Calculated properties

At the r²SCAN on HSE06 geometries level, Ga on Mg's site next to Ga on Mg's site in MgO in Fm-3m (charge +1, spin 1/2, about C2v symmetry, nucleus: Mg with 6 O at 2.05 to 2.13 Å, 4.32 Å from the atom with the most spin, mean of 2 alike) (remark: this charge is never the stable one) shows an e²qQ/h for ²⁵Mg of -3.07 MHz and a Voronoi atomic spin population ρ of 0.009 electrons.
According to r²SCAN on HSE06 geometries, a Mg–P defect pair (Mg(Si)–P(Si)) in 4H-SiC (4H polytype, charge 0, spin 1/2, on the quasi-cubic site of Si and the quasi-cubic site of Si, about C1 symmetry, nucleus: Mg with 4 C at 2.06 to 2.19 Å, part of the defect, 2.19 Å from the atom with the most spin) has an e²qQ/h for ²⁵Mg of 15.3 MHz and a Voronoi atomic spin population ρ of 0.048 electrons.
At the PBEsol on HSE06 geometries level, Mg on Hf's site next to Si on Hf's site in monoclinic HfO2 in P21/c (charge -1, spin 1/2, about C1 symmetry, nucleus: Mg with 6 O at 2.06 to 2.30 Å, part of the defect, 3.1 Å from the atom with the most spin) (remark: this charge is never the stable one) shows an e²qQ/h for ²⁵Mg of 8.25 MHz and a Voronoi atomic spin population ρ of 0.002 electrons.